The Si_In–Zn_In complex in bixbyite In2O3 (defect charge 0, C1 point symmetry) was studied in r2SCAN (remark: the structure may be metastable in r2SCAN), where its ⟨d(Si–O)⟩ over 4 O neighbors of the defect Si equals 1.686 Å and its net μ_spin equals 0 μ_B. The Si_Ga–Zn_Ga complex in β-Ga2O3 (C1-symmetric defect at the 4-fold Ga site, q = +1) was studied in r2SCAN, where its ⟨d(Si–O)⟩ over 4 O neighbors of the defect Si equals 1.650 Å and its net μ_spin equals 1 μ_B.